First-principles data

formula; system; method; remark; ²H QCC (C_Q) [MHz]; asymmetry parameter of the nuclear quadrupole interaction
amorphous InGaZnO4 of low density (5.24 g/cm³); "H atom (of a hydroxyl; nearest O at 0.977 and 2.07 Å; its O has In at 2.07 Å (which has 6 O), In at 2.11 Å (6 O)) at an O vacancy holding two H (charge +2; as one H on metal and a hydroxyl; the missing O was bonded to 2 Ga and 2 Zn; nearest metals Ga at 1.8 Å, Ga at 1.9 Å, Zn at 2.6 Å, Zn at 3.4 Å and Zn at 3.6 Å)"; HSE06 on r2SCAN geometries; "such values missed their lab check, which had only other elements; a learned potential made the glass; includes a lasting rearrangement of the glass"; 0.259; 0.08